Computed values

Task: estimate the DFT (PBEsol) result for NbOI₂-structured NbOI₂ in the monolayer limit (at -2% strain along the halogen-bridged axis with the other axis held, relaxed from a polar start) (remark: the same calculation in r2SCAN+rVV10 missed its lab check).
Answer: polar displacement of the metals along the metal-oxygen chain axis 0.044 Å